DFT results

Crystal & Space group & Functional & Result \\
\hline
PbPdP2O7 & Pnma & r2SCAN shifted to the HSE06 gap & calculated absorption onset relative to the band gap 1.48 eV; direct optical absorption onset E_onset at 10 μm⁻¹ 5.16 eV; α_direct at λ = 589 nm 0.00 per μm; ideal solar cell efficiency η (thickness L = 0.5 μm, direct absorption) 1.7 % \\
C6H8I4N4Pb & C2/c & r2SCAN+rVV10 shifted to the HSE06 gap & calculated absorption onset relative to the band gap 0.37 eV; direct optical absorption onset E_onset at 10 μm⁻¹ 2.86 eV; α_direct at λ = 589 nm 0.00 per μm; ideal solar cell efficiency η (thickness L = 0.5 μm, direct absorption) 8.9 % \\
Tl2CuCoO4 & Fddd & r2SCAN+U+rVV10 shifted to the HSE06 gap & calculated absorption onset relative to the band gap 0.13 eV; direct optical absorption onset E_onset at 10 μm⁻¹ 3.20 eV; α_direct at λ = 589 nm 5.9 per μm; ideal solar cell efficiency η (thickness L = 0.5 μm, direct absorption) 25.0 % \\
BiInS3 & Pnma & r2SCAN+rVV10 shifted to the HSE06 gap & calculated absorption onset relative to the band gap 0.35 eV; direct optical absorption onset E_onset at 10 μm⁻¹ 2.95 eV; α_direct at λ = 589 nm 0.00 per μm; ideal solar cell efficiency η (thickness L = 0.5 μm, direct absorption) 10.6 % \\
SrMgB12 & P4/mmm & r2SCAN shifted to the HSE06 gap & calculated absorption onset relative to the band gap 1.75 eV; direct optical absorption onset E_onset at 10 μm⁻¹ 3.30 eV; α_direct at λ = 589 nm 0.32 per μm; ideal solar cell efficiency η (thickness L = 0.5 μm, direct absorption) 4.5 % \\
Li3Mn3CrO8 & C2/m & r2SCAN+U shifted to the HSE06 gap & calculated absorption onset relative to the band gap 0.47 eV; direct optical absorption onset E_onset at 10 μm⁻¹ 2.63 eV; α_direct at λ = 589 nm 0.30 per μm; ideal solar cell efficiency η (thickness L = 0.5 μm, direct absorption) 13.9 % \\
BiSb3Te6 & R-3m & r2SCAN+rVV10 shifted to the HSE06 gap & calculated absorption onset relative to the band gap 0.20 eV; direct optical absorption onset E_onset at 10 μm⁻¹ 1.01 eV; α_direct at λ = 589 nm 110 per μm; ideal solar cell efficiency η (thickness L = 0.5 μm, direct absorption) 14.3 % \\
TlBi3O4I2 & Amm2 & r2SCAN shifted to the HSE06 gap & calculated absorption onset relative to the band gap 0.64 eV; direct optical absorption onset E_onset at 10 μm⁻¹ 3.17 eV; α_direct at λ = 589 nm 0.00 per μm; ideal solar cell efficiency η (thickness L = 0.5 μm, direct absorption) 3.5 % \\
NaGd2OsO6 & P2_1/c & r2SCAN shifted to the HSE06 gap & calculated absorption onset relative to the band gap 0.09 eV; direct optical absorption onset E_onset at 10 μm⁻¹ 3.15 eV; α_direct at λ = 589 nm 0.00 per μm; ideal solar cell efficiency η (thickness L = 0.5 μm, direct absorption) 6.9 % \\
WO(PO4) & Fddd & r2SCAN+U shifted to the HSE06 gap & calculated absorption onset relative to the band gap 0.46 eV; direct optical absorption onset E_onset at 10 μm⁻¹ 3.24 eV; α_direct at λ = 589 nm 2.6 per μm; ideal solar cell efficiency η (thickness L = 0.5 μm, direct absorption) 16.7 % \\
LiZnPdF6 & P4_2nm & r2SCAN shifted to the HSE06 gap & calculated absorption onset relative to the band gap 0.10 eV; direct optical absorption onset E_onset at 10 μm⁻¹ 4.48 eV; α_direct at λ = 589 nm 0.00 per μm; ideal solar cell efficiency η (thickness L = 0.5 μm, direct absorption) 8.2 % \\
germanium monoxide & Pmn2_1 & r2SCAN+rVV10 shifted to the HSE06 gap & calculated absorption onset relative to the band gap 0.93 eV; direct optical absorption onset E_onset at 10 μm⁻¹ 3.32 eV; α_direct at λ = 589 nm 0.00 per μm; ideal solar cell efficiency η (thickness L = 0.5 μm, direct absorption) 6.6 % \\
SrF4 & C2/m & r2SCAN shifted to the HSE06 gap & calculated absorption onset relative to the band gap 0.02 eV; direct optical absorption onset E_onset at 10 μm⁻¹ 3.79 eV; α_direct at λ = 589 nm 0.00 per μm; ideal solar cell efficiency η (thickness L = 0.5 μm, direct absorption) 0.3 % \\
K2AgNiCl6 & I4/m & r2SCAN+U shifted to the HSE06 gap & calculated absorption onset relative to the band gap 0.33 eV; direct optical absorption onset E_onset at 10 μm⁻¹ 1.30 eV; α_direct at λ = 589 nm 22 per μm; ideal solar cell efficiency η (thickness L = 0.5 μm, direct absorption) 18.2 % \\
EuHBr & P4/nmm & r2SCAN shifted to the HSE06 gap & calculated absorption onset relative to the band gap 0.09 eV; direct optical absorption onset E_onset at 10 μm⁻¹ 3.18 eV; α_direct at λ = 589 nm 0.00 per μm; ideal solar cell efficiency η (thickness L = 0.5 μm, direct absorption) 10.3 % \\
CsTl2PuI6 & P1 & r2SCAN+rVV10 shifted to the HSE06 gap & calculated absorption onset relative to the band gap 0.56 eV; direct optical absorption onset E_onset at 10 μm⁻¹ 4.69 eV; α_direct at λ = 589 nm 0.00 per μm; ideal solar cell efficiency η (thickness L = 0.5 μm, direct absorption) 4.1 % \\
Ba4Bi3SbO12 & C2/m & r2SCAN shifted to the HSE06 gap & calculated absorption onset relative to the band gap 0.27 eV; direct optical absorption onset E_onset at 10 μm⁻¹ 2.02 eV; α_direct at λ = 589 nm 12 per μm; ideal solar cell efficiency η (thickness L = 0.5 μm, direct absorption) 23.9 % \\
Cd2Ge2As3P & C2 & r2SCAN+rVV10 shifted to the HSE06 gap & calculated absorption onset relative to the band gap 0.23 eV; direct optical absorption onset E_onset at 10 μm⁻¹ 2.05 eV; α_direct at λ = 589 nm 14 per μm; ideal solar cell efficiency η (thickness L = 0.5 μm, direct absorption) 23.1 % \\
CsCuPdF5 & Imma & r2SCAN shifted to the HSE06 gap & calculated absorption onset relative to the band gap 0.09 eV; direct optical absorption onset E_onset at 10 μm⁻¹ 3.88 eV; α_direct at λ = 589 nm 0.00 per μm; ideal solar cell efficiency η (thickness L = 0.5 μm, direct absorption) 6.6 % \\
AgF3 & P6122 & r2SCAN shifted to the HSE06 gap & calculated absorption onset relative to the band gap 0.24 eV; direct optical absorption onset E_onset at 10 μm⁻¹ 2.35 eV; α_direct at λ = 589 nm 0.00 per μm; ideal solar cell efficiency η (thickness L = 0.5 μm, direct absorption) 14.6 % \\
YScN2 & P4/mmm & r2SCAN shifted to the HSE06 gap & calculated absorption onset relative to the band gap 0.31 eV; direct optical absorption onset E_onset at 10 μm⁻¹ 1.75 eV; α_direct at λ = 589 nm 17 per μm; ideal solar cell efficiency η (thickness L = 0.5 μm, direct absorption) 24.1 % \\
BaSiP2 & I-42d & r2SCAN+rVV10 shifted to the HSE06 gap & calculated absorption onset relative to the band gap 0.95 eV; direct optical absorption onset E_onset at 10 μm⁻¹ 2.98 eV; α_direct at λ = 589 nm 0.39 per μm; ideal solar cell efficiency η (thickness L = 0.5 μm, direct absorption) 11.4 % \\
BaEuAl4O8 & P-31m & r2SCAN shifted to the HSE06 gap & calculated absorption onset relative to the band gap 1.04 eV; direct optical absorption onset E_onset at 10 μm⁻¹ 4.32 eV; α_direct at λ = 589 nm 0.00 per μm; ideal solar cell efficiency η (thickness L = 0.5 μm, direct absorption) 2.6 % \\
Fr2Te5 & C2/m & r2SCAN+rVV10 shifted to the HSE06 gap & calculated absorption onset relative to the band gap 0.15 eV; direct optical absorption onset E_onset at 10 μm⁻¹ 1.46 eV; ideal solar cell efficiency η (thickness L = 0.5 μm, direct absorption) 28.0 % \\
Zr2Ni2InBi & I-42d & r2SCAN shifted to the HSE06 gap & calculated absorption onset relative to the band gap 0.24 eV; direct optical absorption onset E_onset at 10 μm⁻¹ 1.26 eV; α_direct at λ = 589 nm 47 per μm; ideal solar cell efficiency η (thickness L = 0.5 μm, direct absorption) 12.6 % \\
TiTa2O6 & P4_2/mnm & r2SCAN+U shifted to the HSE06 gap & calculated absorption onset relative to the band gap 0.00 eV; direct optical absorption onset E_onset at 10 μm⁻¹ 1.10 eV \\
Tl3P11 & Cm & r2SCAN+rVV10 shifted to the HSE06 gap & calculated absorption onset relative to the band gap 0.36 eV; direct optical absorption onset E_onset at 10 μm⁻¹ 1.46 eV; α_direct at λ = 589 nm 23 per μm; ideal solar cell efficiency η (thickness L = 0.5 μm, direct absorption) 20.1 % \\
YPaV2O8 & I-4m2 & r2SCAN shifted to the HSE06 gap & calculated absorption onset relative to the band gap 0.12 eV; direct optical absorption onset E_onset at 10 μm⁻¹ 1.84 eV; α_direct at λ = 589 nm 9.5 per μm; ideal solar cell efficiency η (thickness L = 0.5 μm, direct absorption) 27.9 % \\
C4HClN2S2 & P2_1/c & r2SCAN+rVV10 shifted to the HSE06 gap & calculated absorption onset relative to the band gap 0.01 eV; direct optical absorption onset E_onset at 10 μm⁻¹ 2.44 eV; α_direct at λ = 589 nm 0.00 per μm; ideal solar cell efficiency η (thickness L = 0.5 μm, direct absorption) 15.4 % \\
Sr2YPaAs4 & P2/m & r2SCAN+rVV10 shifted to the HSE06 gap & calculated absorption onset relative to the band gap 0.15 eV; direct optical absorption onset E_onset at 10 μm⁻¹ 1.49 eV; α_direct at λ = 589 nm 33 per μm; ideal solar cell efficiency η (thickness L = 0.5 μm, direct absorption) 21.5 % \\
Sn4OS3 & Pmn2_1 & r2SCAN+rVV10 shifted to the HSE06 gap & calculated absorption onset relative to the band gap 0.73 eV; direct optical absorption onset E_onset at 10 μm⁻¹ 1.93 eV; α_direct at λ = 589 nm 16 per μm; ideal solar cell efficiency η (thickness L = 0.5 μm, direct absorption) 13.7 % \\
AgFe(SeO4)2 & C2/m & r2SCAN+U shifted to the HSE06 gap & calculated absorption onset relative to the band gap 0.10 eV; direct optical absorption onset E_onset at 10 μm⁻¹ 3.31 eV; α_direct at λ = 589 nm 0.00 per μm; ideal solar cell efficiency η (thickness L = 0.5 μm, direct absorption) 11.1 % \\